First-principles data

GGA-PBEsol predicts that AgCdC12 (#191) has a calculated E_g of 0.00 eV.